DFT results

r²SCAN ΔSCF on r²SCAN+rVV10 geometries gives a surface Ge atom (bonded to H and 2 Ge, and to C of the adsorbate; 1.5 Å below the adsorbate-free surface's top heavy atom) beside reacted C2H4 (inserted into a surface Ge-Ge bond) on Ge(100)-(2×1), with one OH and one H on each dimer, and every OH on the same side of the row (coverage 0.78 per nm²) (remark: a 3p hole stands in for the 3d one; other products may be lower) a Ge 3d5/2 binding energy (referenced to the vacuum level of the adsorbate-free surface, calibrated to one measured line) of 34.09 eV, an EB(Ge 3d5/2) − EB(substrate Ge 3d5/2) of 0.25 eV, a Ge 3d5/2 XPS shift due to initial-state effects, measured from the substrate's own peak of -0.13 eV and a final-state contribution to the Ge 3d5/2 core-level shift relative to the substrate peak of 0.38 eV.